Computed values

Calculations on the transition state of the gas-phase reaction Ru(C2H5)Cp(CO)2 + Si(NH2)(OSiH3)3 → Ru(NH2)Cp(CO)2 + Si(OSiH3)3(CH2CH3) (singlet path; second reactant: a molecular model of an amino group on oxide; surface modeled: silicon oxynitride) with ωB97X-D3(BJ) yield a Ru···C separation in the bond undergoing cleavage of 3.01 Å, a MBO(Ru–C) for the breaking bond of 0.10, a Si···N separation in the bond undergoing cleavage of 1.78 Å, a MBO(Si–N) for the breaking bond of 0.97, a bond-forming Ru···N distance of 2.95 Å and a BO_Mayer(Ru–N) of the forming bond of 0.15.